Crystal	Case	Method	Remark	Result
bare W(110)	reaction MoCl5 → MoCl4* + Cl* at a full inhibitor layer of 1-hexene (bound by BuCHCH2 → C6H11* + ½ H2; 3.4 per nm²), 1.48 nm² cell, gas at 10 Pa	transition-state theory on optB88-vdW//r2SCAN+rVV10	not checked against measurements; from a constrained structure, not a true saddle; the inhibitors move aside, over an unknown barrier; the rate leaves out the wait in a deeper state, so may be far too fast; the top may be a constrained point on the way into the layer; with estimated vibrations	log10 of the reactive sticking probability at 400 °C 0.0
clean (110) surface of molybdenum	reaction MoO2Cl2 → MoO2Cl* + Cl* at a full inhibitor layer of benzenethiol (bound by PhSH → C6H5* + S* + ½ H2; 2.0 per nm²), cell footprint 1.54 nm², gas pressure set to 10 Pa	transition-state theory on rev-vdW-DF2//r2SCAN+rVV10	not checked against measurements; an upper limit; with estimated vibrations	log10 of the reactive sticking probability at 400 °C 0.0
clean (0001) surface of ruthenium	reaction MoO2Cl2 → MoOCl2* + O* at a full inhibitor layer of ethanol (bound by EtOH → C2H5O* + ½ H2; 5.7 per nm²), less one molecule per cell,, cell footprint 1.57 nm², gas pressure set to 10 Pa	transition-state theory on optB88-vdW//r2SCAN+rVV10	not checked against measurements; from a constrained structure, not a true saddle; the inhibitors move aside, over an unknown barrier; the rate leaves out the wait in a deeper state, so may be far too fast; the top may be a constrained point on the way into the layer; with estimated vibrations	log10 of the reactive sticking probability at 400 °C -0.4
methylated amorphous SiO2 (a model of SiOCH), with 2.8 Si-CH3 and 1.4 OH per nm²	reaction O-H* + Hf(NEtMe)4 → O-Hf(NEtMe)3* + HNEtMe (Hf(NEtMe)4 = tetrakis(ethylmethylamido)hafnium), 1.45 nm² cell, gas at 10 Pa	transition-state theory on optB88-vdW//r2SCAN+rVV10	r2SCAN+rVV10 missed its lab check on sticking probabilities; an upper limit; no saddle was found; one patch of a glass that a learned potential made; the slab may have a lower form	log10 of the reactive sticking probability at 250 °C 0.0
bare TiN(100)	reaction Mo(PhEt)2 → C16H19Mo* + H* (by C-H scission, on the surface's metal atoms; Mo(PhEt)2 = bis(ethylbenzene)molybdenum) at a full inhibitor layer of bis(dimethylamino)dimethylsilane (bound by SiMe2(NMe2)2 → SiC4H12N* + C2H6N*; 1.1 per nm²), 1.78 nm² cell, gas at 10 Pa	transition-state theory on rev-vdW-DF2//r2SCAN+rVV10	not checked against measurements; a structure isn't fully relaxed; with estimated vibrations	log10 of the reactive sticking probability at 250 °C -17.5
gas-phase abstraction Ni(tmeda)Cl2 + H → Ni(CH3N(CH3)CH2CHN(CH3)CH3)Cl2 + H2	tmeda: tetramethylethylenediamine	transition-state theory with Eckart tunneling on ωB97M-V//ωB97X-D3(BJ)	not checked against measurements; spin-contaminated	log10 of the per-collision reaction probability at 100 °C in the high-pressure limit -11.4; log10 of the per-collision reaction probability at 200 °C in the high-pressure limit -9.3; log10 of the per-collision reaction probability at 300 °C in the high-pressure limit -8.0; log10 of the per-collision reaction probability at 400 °C in the high-pressure limit -7.0
gas-phase abstraction Rh(cod)Cp + OH → Rh(cyclo[CH2CH2CHCHCH2CHCHCH])Cp + H2O	cod: 1,5-cyclooctadiene	transition-state theory with Eckart tunneling on ωB97M-V//ωB97X-D3(BJ)	not checked against measurements	log10 of the per-collision reaction probability at 100 °C in the high-pressure limit -4.5; log10 of the per-collision reaction probability at 200 °C in the high-pressure limit -4.4; log10 of the per-collision reaction probability at 300 °C in the high-pressure limit -4.3; log10 of the per-collision reaction probability at 400 °C in the high-pressure limit -4.2
vapor-phase conversion of Ni(CO)₃ into NiHI(CO)₃ via HI oxidative addition	-	transition-state theory with Eckart tunneling on ωB97M-V//ωB97X-D3(BJ)	this method missed its lab check on rates; one step's saddle wasn't found in DFT; may be far slower at low pressure	log10 of the per-collision reaction probability at 100 °C in the high-pressure limit -5.6; log10 of the per-collision reaction probability at 200 °C in the high-pressure limit -5.2; log10 of the per-collision reaction probability at 300 °C in the high-pressure limit -5.0; log10 of the per-collision reaction probability at 400 °C in the high-pressure limit -4.8
homogeneous gas reaction Al(CH₃)₂Cl + OH → Al(CH₂)(CH₃)Cl + H₂O (abstraction route)	-	transition-state theory with Eckart tunneling on ωB97M-V//ωB97X-D3(BJ)	in ωB97M-V at 300 °C it's limited by collisions, so only an upper bound; overstated, as the saddle lies below the reactants; the pair may be trapped as a complex	log10 of the per-collision reaction probability at 100 °C in the high-pressure limit 0.0; log10 of the per-collision reaction probability at 200 °C in the high-pressure limit 0.0; log10 of the per-collision reaction probability at 300 °C in the high-pressure limit 0.0; log10 of the per-collision reaction probability at 400 °C in the high-pressure limit 0.0
hydroxylated wurtzite ZnO(0001), with 5.6 bridging OH per nm²	reaction OH* + BuSH → SBu* + H2O (BuSH = butanethiol), 1.08 nm² cell, gas at 10 Pa	transition-state theory on optB88-vdW//r2SCAN+rVV10	r2SCAN+rVV10 missed its lab check on sticking probabilities; an upper limit; no saddle was found; the polar slab has an unscreened field; with estimated vibrations	log10 of the reactive sticking probability at 250 °C 0.0
abstraction GeCl₄(g) + H(g) → GeCl₃(g) + HCl(g)	-	transition-state theory with Eckart tunneling on ωB97M-V//ωB97X-D3(BJ)	-	log10 of the per-collision reaction probability at 100 °C in the high-pressure limit -7.6; log10 of the per-collision reaction probability at 200 °C in the high-pressure limit -6.3; log10 of the per-collision reaction probability at 300 °C in the high-pressure limit -5.5; log10 of the per-collision reaction probability at 400 °C in the high-pressure limit -4.9
a-Al₂O₃ (7.2 OH/nm²)	reaction O-H* + MoO2Cl2 → O-MoO2Cl* + HCl at a full inhibitor layer of pyrrole (bound by pyrrole + OH* → C4H4N* + H2O; 2.7 per nm²), less one molecule per cell,, cell footprint 1.11 nm², gas pressure set to 10 Pa	transition-state theory on HSE06-D3(BJ)//r2SCAN+rVV10	not checked against measurements; no saddle was found; one patch of a glass that a learned potential made; the products lie above the transition state; the slab has a lower form; with estimated vibrations	log10 of the reactive sticking probability at 400 °C -0.2